Computed values

HSE06 hybrid DFT run on Zn3BeSe4 (zinc beryllium selenide) [No. 215] finished: calculated band gap = 2.99 eV
r2SCAN meta-GGA run on NaYNiGa3 intermetallic [No. 119] finished: shear modulus = 22.7 GPa, Young's modulus = 59.4 GPa
r2SCAN meta-GGA run on Ga2SnO4 (gallium tin oxide) [No. 40] finished: bulk modulus = 61 GPa
r2SCAN meta-GGA run on SrIr4Al2Si2 (strontium iridium aluminum silicide) [No. 139] finished: bulk modulus = 162 GPa